Computed values

Calculations on a (100) slab of tetragonal Mn3B [P4_2/n, #86] with DFT-r2SCAN yield a work function of 4.27 eV.

Calculations on a (100) slab of tetragonal ordered Hf0.25Ti0.75N [I4/mmm, #139] with DFT-r2SCAN yield a work function of 2.52 eV.

With DFT-r2SCAN, we obtain for a (100) slab of orthorhombic Co4Ti3Sb3 [Imm2, #44] a work function of 4.42 eV.

With r2SCAN+rVV10, we obtain for the (40-1) surface of In3Te2Se2 [C2/m] a work function of 4.55 eV.